First-principles data

1. orthorhombic Cr2O8TaZr (space group Cmmm, No. 65): r2SCAN+U ΔEf -2.85 eV per atom
2. tetragonal CoGa2Mn (space group P4/mmm, No. 123): r²SCAN ΔEf -0.19 eV per atom
3. trigonal Br8Mn2PuRb (space group P-3, No. 147): r2SCAN+U+rVV10 ΔEf -1.53 eV per atom
4. monoclinic C11H14N2O4 (space group P21, No. 4): r2SCAN+rVV10 ΔEf -0.33 eV per atom
5. tetragonal RhV8 (space group I4/mmm, No. 139): r²SCAN ΔEf -0.19 eV per atom
6. tetragonal AlNi2V (space group P4/mmm, No. 123): r²SCAN ΔEf -0.40 eV per atom
7. MnPd4Au3 (space group I4/mmm): r²SCAN ΔEf -0.26 eV per atom
8. hexagonal Cu3InMg2 (space group P63/mmc, No. 194): r²SCAN ΔEf -0.13 eV per atom
9. UAuGe (space group P63/mmc): r²SCAN ΔEf -0.49 eV per atom
10. Ti12NiGa3 (space group Pmmm): r²SCAN ΔEf -0.30 eV per atom
11. YRh2Al10 (space group Cmcm): r²SCAN ΔEf -0.61 eV per atom
12. tetragonal Co5HfZr4 (space group P4/mmm, No. 123): r²SCAN ΔEf -0.34 eV per atom
13. tetragonal Au3Ga4IrY2 (space group P-4m2, No. 115): r²SCAN ΔEf -0.68 eV per atom
14. Ca2PdCu (space group Fm-3m): r²SCAN ΔEf -0.34 eV per atom
15. monoclinic AcGaSe2 (space group P21/m, No. 11): r2SCAN+rVV10 ΔEf -1.60 eV per atom
16. orthorhombic Mg6Pd2Sn (space group Immm, No. 71): r²SCAN ΔEf -0.38 eV per atom
17. orthorhombic In5Ru6Ta (space group Cmmm, No. 65): r²SCAN ΔEf -0.15 eV per atom
18. cubic CdNi4Zr (space group F-43m, No. 216): r²SCAN ΔEf -0.34 eV per atom
19. Sr2PtZn3Al4 (space group P-4m2): r²SCAN ΔEf -0.46 eV per atom
20. tetragonal BiY2 (space group I4/mmm, No. 139): r2SCAN+rVV10 ΔEf -0.76 eV per atom
21. hexagonal IrMg4PtSn2 (space group P-6m2, No. 187): r²SCAN ΔEf -0.54 eV per atom
22. Ta6NbCo6 (space group R-3m): r²SCAN ΔEf -0.13 eV per atom
23. monoclinic Cl6HgPdTl2 (space group C2/m, No. 12): r2SCAN+rVV10 ΔEf -0.97 eV per atom
24. trigonal InMg2Sr3 (space group P-3m1, No. 164): r²SCAN ΔEf -0.23 eV per atom
25. half-Heusler PdSbSc: r²SCAN ΔEf -1.14 eV per atom
26. cubic Rh5Sr8 (space group Pm-3m, No. 221): r²SCAN ΔEf -0.10 eV per atom
27. monoclinic CoCuO8S2 (space group P21/c, No. 14): r2SCAN+U ΔEf -1.44 eV per atom
28. monoclinic MnPt2Zn6 (space group C2/m, No. 12): r²SCAN ΔEf -0.36 eV per atom
29. tetragonal Pd9ScTi2 (space group P4/mmm, No. 123): r²SCAN ΔEf -0.74 eV per atom
30. IrBi3 (space group Im-3): r2SCAN+rVV10 ΔEf -0.05 eV per atom
31. orthorhombic Au3GaSr2 (space group Pmm2, No. 25): r²SCAN ΔEf -0.76 eV per atom
32. SeAt (space group P-1): r2SCAN+rVV10 ΔEf 0.03 eV per atom